At the harmonic transition-state theory on rev-vdW-DF2 level, the reaction SiCl2F2* → SiCl2F* + F* on Si-terminated C49-TiSi2(021) (axes a < c < b) (remark: this method missed its lab check on barriers) shows a log10 of the forward rate constant in s⁻¹ (200 °C) of 3.3, a log10 of the forward rate constant in s⁻¹ (300 °C) of 4.8, a log10 of the forward rate constant in s⁻¹ (400 °C) of 5.9, a log10 of the backward rate constant in s⁻¹ (300 °C, per site at unit coverages) of 0.4 and a log10 of the reaction probability per collision from the gas (300 °C) of -9.1.
According to harmonic transition-state theory on r2SCAN+rVV10//rev-vdW-DF2, splitting of chemisorbed SiClF into adsorbed SiCl and a fluorine adatom on Si-terminated TaSi₂(101̄2) (remark: the same calculation in rev-vdW-DF2 missed its lab check on barriers; the surface itself rearranges) has a log10 of the forward rate constant in s⁻¹ (200 °C) of 8.0, a log10 of the forward rate constant in s⁻¹ (300 °C) of 8.7, a log10 of the forward rate constant in s⁻¹ (400 °C) of 9.2 and a log10 of the backward rate constant in s⁻¹ (300 °C, per site at unit coverages) of 6.5.
According to harmonic transition-state theory on RPBE//rev-vdW-DF2, *BF₃ → *BF₂ + *F over Mo(111) has a log10 of the forward rate constant in s⁻¹ (200 °C) of 10.7, a log10 of the forward rate constant in s⁻¹ (300 °C) of 11.2, a log10 of the forward rate constant in s⁻¹ (400 °C) of 11.5, a log10 of the backward rate constant in s⁻¹ (300 °C, per site at unit coverages) of 9.9 and a log10 of the reaction probability per collision from the gas (300 °C) of -0.8.
According to harmonic transition-state theory on optB88-vdW//rev-vdW-DF2, the reaction CH3CH(CH3)NC(CH3)N* → CH3CH(CH3)NCCH3* + N* on Al-terminated θ-CuAl2(001) (remark: the same calculation in rev-vdW-DF2 missed its lab check on barriers) has a log10 of the forward rate constant in s⁻¹ (200 °C) of 3.8, a log10 of the forward rate constant in s⁻¹ (300 °C) of 5.3, a log10 of the forward rate constant in s⁻¹ (400 °C) of 6.3 and a log10 of the backward rate constant in s⁻¹ (300 °C, per site at unit coverages) of 4.9.
At the harmonic transition-state theory on rev-vdW-DF2 level, the ring-opening step cyclo[CCCCHCHCH]* -> CCHCHCHCC* on the Ru(101̄5) surface (remark: this method missed its lab check on barriers; no saddle, as the path falls straight to the products) shows a log10 of the forward rate constant in s⁻¹ (200 °C) of 7.7, a log10 of the forward rate constant in s⁻¹ (300 °C) of 8.6, a log10 of the forward rate constant in s⁻¹ (400 °C) of 9.2 and a log10 of the backward rate constant in s⁻¹ (300 °C) of -0.7.
According to harmonic transition-state theory on RPBE//rev-vdW-DF2, the reaction Rh(C2H4)2(Cp)* → Rh(cyclo[CCHCHCHCH])(C2H4)2* + H* on Rh(111) precovered with 1.9 (Cp) per nm² (lateral cell area: 1.57 nm²) (remark: may be too fast, as any rise to the separated fragments isn't counted; the reactant is unbound in this method, so this means little) has a log10 of the forward rate constant in s⁻¹ (200 °C) of 9.9, a log10 of the forward rate constant in s⁻¹ (300 °C) of 10.5 and a log10 of the forward rate constant in s⁻¹ (400 °C) of 10.9.
According to harmonic transition-state theory on RPBE//rev-vdW-DF2, *CH₃CO → *CH₃C + *O over Ir(211) has a log10 of the forward rate constant in s⁻¹ (200 °C) of -4.3, a log10 of the forward rate constant in s⁻¹ (300 °C) of -1.4, a log10 of the forward rate constant in s⁻¹ (400 °C) of 0.6 and a log10 of the backward rate constant in s⁻¹ (300 °C, per site at unit coverages) of -2.7.
According to harmonic transition-state theory on rev-vdW-DF2, the surface reaction CH₃N(CH)NH₂_ads → CH₃NCH_ads + NH₂_ads over Ni(111) (remark: this method missed its lab check on barriers) has a log10 of the forward rate constant in s⁻¹ (200 °C) of 9.8, a log10 of the forward rate constant in s⁻¹ (300 °C) of 10.3, a log10 of the forward rate constant in s⁻¹ (400 °C) of 10.6 and a log10 of the backward rate constant in s⁻¹ (300 °C, per site at unit coverages) of -2.7.
At the harmonic transition-state theory on RPBE//rev-vdW-DF2 level, the reaction Ta(N(CH3)2)2(NH2)* + H* → Ta(N(CH3)2)(NH2)* + HN(CH3)2* on N-terminated ε-TaN(10-11) (remark: the saddle is only one stage's, and another may be higher; DFT didn't follow the whole path) shows a log10 of the forward rate constant in s⁻¹ (200 °C, per site at unit coverages) of -9.8, a log10 of the forward rate constant in s⁻¹ (300 °C, per site at unit coverages) of -5.7, a log10 of the forward rate constant in s⁻¹ (400 °C, per site at unit coverages) of -2.8 and a log10 of the backward rate constant in s⁻¹ (300 °C, per site at unit coverages) of 0.0.
At the harmonic transition-state theory on r2SCAN+rVV10//rev-vdW-DF2 level, splitting of chemisorbed MoO₂Br₂ into adsorbed MoO₂Br and a bromine adatom on Si-terminated MoSi₂(112) with the tetragonal structure (remark: the same calculation in rev-vdW-DF2 missed its lab check on barriers) shows a log10 of the forward rate constant in s⁻¹ (200 °C) of 13.0, a log10 of the forward rate constant in s⁻¹ (300 °C) of 13.1, a log10 of the forward rate constant in s⁻¹ (400 °C) of 13.1 and a log10 of the reaction probability per collision from the gas (300 °C) of 0.0.
At the harmonic transition-state theory on RPBE//rev-vdW-DF2 level, splitting of chemisorbed SiH₂Br₂ into adsorbed SiHBr₂ and a hydrogen adatom on Si-terminated WSi₂(112) with the tetragonal structure (remark: the reactant is unbound in this method, so this means little) shows a log10 of the forward rate constant in s⁻¹ (200 °C) of 5.6, a log10 of the forward rate constant in s⁻¹ (300 °C) of 6.8 and a log10 of the forward rate constant in s⁻¹ (400 °C) of 7.6.
At the harmonic transition-state theory on r2SCAN+rVV10//rev-vdW-DF2 level, CH₃CHC* → CH₂CHC* + H* on Si-terminated TiSi(210) (b < c < a) (remark: the same calculation in rev-vdW-DF2 missed its lab check on barriers) shows a log10 of the forward rate constant in s⁻¹ (200 °C) of 8.3, a log10 of the forward rate constant in s⁻¹ (300 °C) of 9.0, a log10 of the forward rate constant in s⁻¹ (400 °C) of 9.4 and a log10 of the backward rate constant in s⁻¹ (300 °C, per site at unit coverages) of 9.3.
At the harmonic transition-state theory on rev-vdW-DF2 level, the reaction Pt(CH3)2(Cp)* → Pt(CH3)(Cp)* + CH3* on Si-terminated PtSi(011) (axes b < a < c) (remark: this method missed its lab check on barriers; the barrier may be far too high, as the path may not begin at the reactant's lowest pose) shows a log10 of the forward rate constant in s⁻¹ (200 °C) of 5.6, a log10 of the forward rate constant in s⁻¹ (300 °C) of 7.0 and a log10 of the forward rate constant in s⁻¹ (400 °C) of 7.9.
At the harmonic transition-state theory on rev-vdW-DF2 level, the reaction Ni(EtCp)* → Ni(cyclo[C(CHCH3)CHCHCHCH])* + H* on Ni/Si-terminated NiSi(111) (remark: this method missed its lab check on barriers; the barrier may be too low, as DFT didn't follow the whole path) shows a log10 of the forward rate constant in s⁻¹ (200 °C) of 6.5, a log10 of the forward rate constant in s⁻¹ (300 °C) of 7.6, a log10 of the forward rate constant in s⁻¹ (400 °C) of 8.4 and a log10 of the backward rate constant in s⁻¹ (300 °C, per site at unit coverages) of 1.9.
At the harmonic transition-state theory on rev-vdW-DF2 level, CH₄(ads) → CH₃(ads) + H(ads) on Al₃Sc(111) with mixed Al/Sc termination (remark: this method missed its lab check on barriers) shows a log10 of the forward rate constant in s⁻¹ (200 °C) of -1.0, a log10 of the forward rate constant in s⁻¹ (300 °C) of 1.2, a log10 of the forward rate constant in s⁻¹ (400 °C) of 2.7, a log10 of the backward rate constant in s⁻¹ (300 °C, per site at unit coverages) of 2.8 and a log10 of the reaction probability per collision from the gas (300 °C) of -10.5.
At the harmonic transition-state theory on optB88-vdW//rev-vdW-DF2 level, RhCl(PF₃)(ads) → Rh(PF₃)(ads) + Cl(ads) on RhAl(110) with mixed Al/Rh termination (remark: the same calculation in rev-vdW-DF2 missed its lab check on barriers; the saddle has no imaginary mode on a rigid slab) shows a log10 of the forward rate constant in s⁻¹ (200 °C) of 9.1, a log10 of the forward rate constant in s⁻¹ (300 °C) of 9.7, a log10 of the forward rate constant in s⁻¹ (400 °C) of 10.2 and a log10 of the backward rate constant in s⁻¹ (300 °C, per site at unit coverages) of 10.9.